DFT results

tetragonal KSrTa2O6 in P4/mmm, (101) face / PBEsol / surface energy γ: 1.33 J/m2
La16ReO16Se3S8 in Cm, (111) surface / r2SCAN (remark: perhaps lowered by a distortion) / surface energy γ: 0.72 J/m2
rhombohedral Lu2Fe3Al in R-3m, (11-23) face / r2SCAN / surface energy γ: 1.69 J/m2
orthorhombic Nb3GaSi in Cmmm, (130) face / r2SCAN / surface energy γ: 2.62 J/m2